Calculated properties

ordered Cd0.25Hg0.25Zn0.5Te (I-4, No. 82); r2SCAN; average electron effective mass: 0.07 m0
RuRhTa2 (P4/mmm, No. 123); PET-OMat-S (machine-learned potential); bulk elastic modulus: 235 GPa
SnCaAs2 (I-42d, No. 122); LDA; enthalpy of formation: -0.48 eV atom⁻¹
Co2Sc3Mg (P4/mmm, No. 123); HSE06 (remark: doubtful); DOS near EF (about ±0.2 eV): 0.362 states/eV per atom; spin polarization P close to the Fermi level: 68.44 %
Al2TiMg5 (C222, No. 21); MACE-MPA-0 (machine-learned potential); polycrystalline shear wave velocity: 3.286 km s⁻¹; Debye temperature from elastic wave velocities: 403.3 K
MoRb2Cl4Br2 (I4/mmm, No. 139), with the lattice vectors of Cs2MoCl4Br2; HISS; calculated energy gap: 2.31 eV
HfAg2Zn (Fm-3m); HISS; frequency of the lowest Γ-point optical mode (negative values denote imaginary frequencies): 115.9 1/cm
AlGa2Y2As5 (R3m, No. 160); PET-MAD-S 1.6 (machine-learned potential) (remark: without LO-TO splitting); ω_max(Γ): 361 1/cm
AlCrS3 (Cmc2_1, No. 36); LDA; average electron effective mass: 0.95 m0
Co3NiAl4 (Im-3m); PBEsol; enthalpy of formation: -0.62 eV atom⁻¹
full-Heusler AlCo2Cr; r2SCAN; calculated energy gap: 0.00 eV; vs experiment: band gap 0 eV (L2_1, metallic, no gap)
HgZn2S3 (P63mc); r2SCAN; frequency of the lowest Γ-point optical mode (negative values denote imaginary frequencies): 21.56 1/cm; average κL at 300 K: 2.601 W/m·K; lattice contribution to the thermal conductivity normal to the c axis at 300 K: 3.216 W/m·K; Tr(κL)/3 at 300 K with zero isotopic mass variance: 2.673 W/m·K
CaF2-type platinum dialuminide, under uniaxial strain of -2.4% in the [111] direction; rev-vdW-DF2; DOS near EF (about ±0.2 eV): 0.400 states/eV per atom; mean magnitude of the group velocity on the Fermi surface: 9.705 10⁵ m/s; ΔE vs. the undeformed cell: 3.627 meV/atom; stress along the uniaxial loading direction (positive for tension): -2.759 GPa
Ca6InGaO2 (Fm-3m); vdW-DF-C09; volume: 21.8 Å3/atom
In2At3 (I4_1/amd, No. 141); LDA (remark: without LO-TO splitting); ω_max(Γ): 120 1/cm
InGa4P2Bi3 (R3m); PBEsol; volume: 27.9 Å3/atom
Cd2PdPtH8 (C2/m); HSE12+SOC; volume: 10.1 Å3/atom
CrNb6 (C2/m, No. 12), under uniaxial strain of -1% in the [100] direction; r2SCAN+rVV10; DOS near EF (about ±0.2 eV): 1.182 states/eV per atom; ΔE vs. the undeformed cell: 0.445 meV/atom; stress along the uniaxial loading direction (positive for tension): -0.918 GPa
PtMg2 (I4/mcm, No. 140); PBEsol; volume: 18.7 Å3/atom
Zn3PbSSe3 (Pmm2, No. 25); r2SCAN; enthalpy of formation: -0.70 eV atom⁻¹
CuAu-ordered copper gallium sulfide; PET-OMAD-S (machine-learned potential); G_VRH: 33.72 GPa; E_Hill: 89.17 GPa; single-crystal elastic constant C11: 138.1 GPa; single-crystal elastic constant C12: 42.59 GPa; single-crystal elastic constant C13: 69.89 GPa; single-crystal elastic constant C33: 112.1 GPa
BeMgGe2As2P2 (C2, No. 5); PBEsol (remark: doubtful); direction-averaged optical dielectric constant: 12.04; isotropically averaged refractive index n(λ → ∞): 3.471
PdPt6Ti (P4/mmm, No. 123), (001) in-plane biaxial strain of +2%; r2SCAN (remark: doubtful); ΔE vs. the undeformed cell: 9.838 meV/atom
Hg2Cd3S4Se (R3m); LDA; calculated energy gap: 0.00 eV